Within MACE-MPA-0 (machine-learned potential), NiPd5GeSi2 (No. 38) is found to have a formation energy of -0.6 eV per atom.